## Cu8AgPt3 (001) (C2/m), 19.2 Å thick
r2SCAN+rVV10 results
remark: doubtful: the cells may differ in a second way, such as a distortion that only some of them made, so their differences needn't come from the stated change
specific surface energy: 1.97 J/m^2

## FeBa3N3 (P63/m), C atom occupying a N lattice site (C_N), 1 of 12 replaced
GGA-PBEsol results
ΔE_sub: 2.16 eV

## Mg4Ca14SN11 (P1)
MS1 results
theoretical widest band gap in the vicinity of the Fermi level: 0.804 eV
theoretical HOMO-LUMO gap: 0.392 eV

## AuNbTi (P4/nmm), neutral antisite Nb on the Ti sublattice (Nb_Ti), calculated in a cell of 24 atoms
HSE06 results
N(E) within ~0.4 eV of E_F: 0.702 states/eV per atom

## Au2ThSi2 (100) (I4/mmm), 8.6 Å thick
PET-OMat-S (machine-learned potential) results
specific surface energy: 1.08 J/m^2

## TaHf2Se6 (R-3), 2D sheet, 2 layers thick
r2SCAN+rVV10 results
theoretical E_gap: 0.00 eV

## HfPt6Ag (P4/mmm), neutral Ag-on-Hf antisite, 32-atom cell, from the pure elements
HSE06 results
remark: doubtful: it includes the strain energy of another functional's geometry
energy of formation: 5.44 eV

## Ir3V (311) (Pm-3m), 6.9 Å thick
HSE06 results
remark: doubtful: it includes the strain energy of another functional's geometry
specific surface energy: 3.63 J/m^2

## GaZn4Zr5 (P4/mmm)
GGA-PBEsol results
unit-cell parameter a: 3.079 Å
cell parameter along the c axis: 18.83 Å
mass density: 7.325 g/cm^3
mean nearest-neighbour distance: 2.873 Å
minimum distance between any two atoms: 2.863 Å

## Fe9S8 (Fm-3m)
SOGGA results
remark: doubtful
theoretical E_gap: 0.00 eV

## YbSi3 (I4/mmm), neutral B in an interstitial position (B_i), in the ytterbium-rich limit, using a cell of 64 atoms
MACE-MPA-0 (machine-learned potential) results
energy of formation: 0.98 eV

## SrB2C2, slab cut parallel to the (100) plane, ~8 Å thick ({110} of the parent tetragonal lattice)
GGA-PBEsol results
ionization energy: 4.25 eV